Computed values

ordered CoSn0.5Si0.5 (space group Imm2) by DFT (LDA) => electronic DOS in a window of about ±0.4 eV centered on the Fermi energy 0.666 states/eV per atom
Br2Cu3O4Sr2 (space group I4/mmm), [001] axis strained uniaxially by -1% by vdW-DF => electronic DOS in a window of about ±0.4 eV centered on the Fermi energy 0.310 states/eV per atom, largest local magnetic moment (spin contribution) 0.000 Bohr magnetons
ordered NbS0.25Se1.75 (space group P3m1), -1% isotropic strain within the (0001) plane by rev-vdW-DF2 (remark: doubtful) => electronic DOS in a window of about ±0.4 eV centered on the Fermi energy 0.689 states/eV per atom
NbWMo2S8 (space group Pmm2) by DFT (LDA) => electronic DOS in a window of about ±0.4 eV centered on the Fermi energy 0.293 states/eV per atom